Calculated properties

Within HSE06, Ga incorporated on the Si sublattice paired with Ga incorporated on the Si sublattice in zinc-blende SiGe (an ordered alloy, charge -1, spin 1/2, about C2v symmetry, nucleus: Si with 4 Ge at 2.39 to 2.41 Å, 6.1 Å from the atom with the most spin, mean of 4 alike) (remark: the cell is far too small for this state; the isotropic part lacks core polarization) is found to have an isotropic ²⁹Si hyperfine coupling a of -1.12 MHz and an axial ²⁹Si hyperfine coupling b (A∥ = a + 2b) of -1.59 MHz.
Within r²SCAN, a Zn atom (bonded to 4 O; 3.70 Å from the defect) at an O vacancy holding two H (charge 0; as two H on metals; the missing O was bonded to 4 Zn; nearest metals Zn at 1.7 Å, Zn at 2.0 Å, Zn at 2.1 Å, Zn at 2.6 Å and In at 3.1 Å) in a-In-Zn-O (cation ratio In:Zn = 1:5) (remark: not checked against measurements; a learned potential made the glass; with the core hole its sign may differ) is found to have an initial-state Zn 1s binding-energy shift (relative to its element's mean in the defect-free film) of -0.14 eV and an initial-state Zn 1s binding-energy shift (relative to the same atom without the defect) of 0.02 eV.
the reaction Al(C2H5)2* + RuCl2(CO)3* → Al(C2H5)2Cl* + RuCl(CO)3* on Al/Ru-terminated RuAl(110) was studied in harmonic transition-state theory on rev-vdW-DF2 (remark: this method missed its lab check on barriers; a much lower path may exist; only an estimate, as no saddle converged), where its log10 of the forward rate constant in s⁻¹ (200 °C, per site at unit coverages) equals -0.7, its log10 of the forward rate constant in s⁻¹ (300 °C, per site at unit coverages) equals 1.6, its log10 of the forward rate constant in s⁻¹ (400 °C, per site at unit coverages) equals 3.3 and its log10 of the backward rate constant in s⁻¹ (300 °C, per site at unit coverages) equals -4.8.
Within harmonic transition-state theory on RPBE//rev-vdW-DF2, the elementary step CF2CCHC(CF2)O* → CFCCHC(CF2)O* + F* on the Al/Cu-terminated θ-CuAl2(101) surface is found to have a log10 of the forward rate constant in s⁻¹ (200 °C) of 5.4, a log10 of the forward rate constant in s⁻¹ (300 °C) of 6.6 and a log10 of the forward rate constant in s⁻¹ (400 °C) of 7.4.
MoOBr* decomposition to MoBr* + O* over Mo/N-terminated β-Mo2N(001) was studied in r²SCAN+rVV10//rev-vdW-DF2 (remark: the same calculation in rev-vdW-DF2 missed its lab check), where its activation barrier from the adsorbed reactant equals 1.74 eV.
Within r²SCAN on r²SCAN+rVV10 geometries, one HCl molecule in GeSe2 in the amorphous state (at one cell's bottleneck, centred 2.19 Å from the nearest atom of the undisturbed glass, closest contact H to Se 2.04 Å) (remark: not checked against measurements; a learned potential made the glass) is found to have a barrier to permeation (highest point of the easiest path through the glass, relative to the free gas) of 0.57 eV and a barrier to diffusion (highest point of the easiest path through the glass, relative to the lowest site) of 0.79 eV.
Within LDA on r²SCAN+rVV10 geometries, a free-standing (100) film of 6 cation layers cut from polar orthorhombic (Pca21) Hf0.5Zr0.5O2 (polar axis c, Hf and Zr in alternate planes, 1×2 cell, bare, doped with 1 Mg for Hf and 1 O vacancy per 51 Å² cell, dopants in the second cation layer at the face with the lower vacuum level before doping) (remark: not checked against measurements) is found to have a solution energy (taking up rock-salt MgO and giving off monoclinic HfO2) of 0.708 eV per Mg and a change on doping in the vacuum-level step (face with the higher vacuum level before doping minus face with the lower vacuum level before doping) of -0.21 eV.
The etch step *RuCl + *Cl → RuCl2(g) (the Ru is an adatom, and takes Cl from the terrace) on Ru(10-10) whose terrace holds 1.1 Cl atoms per nm² (0.92 nm² cell) was studied in r²SCAN+rVV10 (remark: r2SCAN+rVV10's magnetism here may be an artefact; the saddle may be that of another motion), where its Bader charge of the reacting Cl atom at the transition state equals -0.52 e.
An F atom (bonded to B, and to Hf of the surface; one of 2 alike) of intact adsorbed BF3 on pristine monoclinic HfO2(-111) (coverage 0.76 per nm²) was studied in HSE06 ΔSCF on r²SCAN+rVV10 geometries (remark: not checked against measurements), where its core-level F 1s binding-energy shift (relative to F bonded to B in gaseous BF3) equals -3.46 eV.
an O dangling bond (backed by three Hf) with added H near the interface of amorphous HfO2 on monolayer WS2 (1.9 Å into the amorphous HfO2 from interface 1) was studied in HISS (remark: one site in one model; a lower structure may be missing; not checked against measurements), where its passivation reaction energy (negative if exothermic) exchanging atoms with H2 molecules (Fermi level at mid-gap of monolayer WS2) equals -1.33 eV.
a Si dangling bond back-bonded to three C atoms near the interface of SiO2 on the polar (0001) and (000-1) faces of 4H-SiC (0.8 Å into the 4H-SiC from interface 1, the Si face, (0001), of 4H-SiC against SiO2, total charge 0, reaction: Si-H → bare Si + H on a nearby anion) was studied in r²SCAN (remark: one path at one site in one model; the end is hardly a minimum; the same calculation in HSE06 missed its lab check), where its reverse barrier equals 0.03 eV and its reaction energy (final less initial state) equals 3.05 eV.
A free-standing [100] nanowire (d = 0.46 nm) of W2N (I41/amd, tetragonal) (6 atoms per repeat, as W4N2) was studied in r²SCAN (remark: magnetic here, unlike the bulk, perhaps spuriously; another spin state competes), where its density of states at the Fermi level equals 0.429 states/(eV atom).
Within r²SCAN-D4/SMD//B3LYP-D4, the Si-N cleavage reaction in the SiN_x wet etch by aqueous HF (model cluster Si(NH2)2(OH)-NHSiH3) (6 further explicit waters, etchant at 1 mol/L, associative path) (remark: this method missed its lab check) is found to have a Gibbs energy of the seventh transition state relative to the separated reactants (Si-N breaks, 25 °C) of -35.1 kJ/mol and a Gibbs energy of the product complex relative to the separated reactants (25 °C) of -70.8 kJ/mol.
the polar Pca2₁ phase of HfO2 with 6.25 cat.% Gd and compensating vacancies on 1.56% of O sites ((111) film at -1% biaxial strain, one quasi-random Hf30Gd2O63 cell, uniform polarization reversal with the polar and spacer layers swapping roles) was studied in PBEsol (remark: not checked against measurements), where its switching barrier equals 61.9 meV per formula unit, its energy of the reversed state relative to the start, with the dopants left in place equals 19.2 meV per formula unit and its spontaneous polarization (half the charge switched along c) equals 51.7 μC/cm².
The ligand transfer F* + HBr → Br* + HF, which hands Br to a top Hf atom (originally bonded to 6 F) on HfF4(100) slab (1.52 nm² cell) was studied in HSE06-D3(BJ)//r²SCAN+rVV10 (remark: not checked against measurements), where its energy of the most strongly bound state found (relative to the separated reactants) equals -0.73 eV and its reaction energy (from the most strongly bound state found to the separated products) equals 0.85 eV.
migration of the complex of substitutional Si and a vacancy on Ni sites along the Σ3 (111) symmetric tilt grain boundary about [1-10] in CsCl-structured NiAl was studied in r²SCAN (remark: not checked against measurements; a path might leave an antisite behind; the defect's lowest form includes an antisite, and might come apart; a lower path may exist), where its migration barrier in the easiest direction minus the bulk's equals -0.30 eV and its migration barrier in the easiest direction minus the bulk's, plus the segregation energy equals -1.59 eV.